Calculated properties

DFT (LDA) run on MgCd4Se2Te3 [I-4m2, no. 119], +1.5% axial strain in the [110] direction finished: conduction-band effective mass = 0.06 m_e
DFT-PBE run on AgAl3 [P4/mmm], -1% biaxial strain in the (001) plane finished: lattice strain perpendicular to the (001) planes = 0.492 %